According to r2SCAN, Ni at the coherent twin boundary of a Σ3 (111)[1-10] symmetric tilt bicrystal of fcc Rh (on Rh sites, solute coverage 5.33 atoms/nm²) has a shortest Ni-Rh distance of 2.64 Å, a Bader charge of the Ni solute of 0.26 e and an expansion normal to the boundary, relative to the clean one of -0.07 Å.